bare Cu(111), band of the antisymmetric Cu-O stretch of O bonded to three Cu (2 modes per cell) at the reacting site after the step MoO2Cl2 → MoOCl2* + O*, 0.9 nm² cell
functional: DFT-PBEsol
remark: such values missed their lab check in r2SCAN+rVV10; the product may have lower forms
intensity-weighted band center in the harmonic approximation: 431 1/cm

clean Al(111) single-crystal surface, ordered monolayer of the sulfonic acid C18H38O3S (R-SO3H → RSO3* + ½ H2, R = octadecyl), 4.84 molecules/nm², 1 per cell
functional: rev-vdW-DF2
remark: this kind of calculation missed its lab check; such tilts were far too large
tail-group tilt (from surface normal): 36 degrees

the reaction (CH3)2NNH2* → CH3N(CH2)NH2* + H* on Ru(0001) precovered with 0.6 cymene per nm², 1.59 nm² cell, cymene: p-cymene
functional: harmonic transition-state theory on optB88-vdW//rev-vdW-DF2
remark: the same calculation in rev-vdW-DF2 missed its lab check on clean surfaces' barriers; any barrier to entering the layer is left out; may be too fast, as any rise to the separated fragments isn't counted
log10 of the reactive sticking probability at 300 °C, assuming no blocking by the layer: 0.0

the reaction Si2H6* + F* → SiH3SiH2* + HF* on Si-terminated TaSi2(10-12) precovered with 15.7 F per nm², 1.53 nm² cell
functional: r2SCAN+rVV10//rev-vdW-DF2
remark: the same calculation in rev-vdW-DF2 missed its lab check on clean surfaces' barriers; the surface itself rearranges; the layer rearranges into a lower form than its reference; it may split as it lands; the layer rearranges into a higher form than its reference, and a lower one may exist; the layer has a lower arrangement that the search missed; the search may have missed a lower arrangement of the layer; may include a further rebuilding of the surface
ΔE‡ from the separately adsorbed reactants: 3.07 eV